Computed values

A Zn atom (bonded to 4 O; to 3 O without the defect; 2.68 Å from the defect) at interstitial H (charge -1; as a hydroxyl; nearest metals Ga at 2.4 Å, Zn at 2.5 Å, Zn at 2.5 Å, Zn at 2.7 Å and Zn at 2.7 Å) in amorphous Ga-Zn oxide (Ga:Zn = 1:2) was studied in r2SCAN (remark: such values missed their lab check; a learned potential made the glass; metals trap two of the electrons, and in HSE06 such forms are almost never as stable as charge +1; includes a lasting rearrangement of the glass), where its zinc-67 quadrupolar coupling C_Q equals 24.5 MHz and its EFG asymmetry parameter η equals 0.64.

Ru(C6H6)(tmm) adsorbed on Ru(0001) precovered with 7.5 NH per nm² (1.59 nm² cell, tmm: trimethylenemethane) was studied in r2SCAN+rVV10//rev-vdW-DF2 (remark: the same calculation in rev-vdW-DF2 missed its lab check on clean surfaces; the layer has a lower arrangement that the search missed), where its adsorption energy E_ads (negative = bound) equals -1.32 eV and its change in adsorption energy relative to the clean surface (positive = weaker binding) equals 0.77 eV.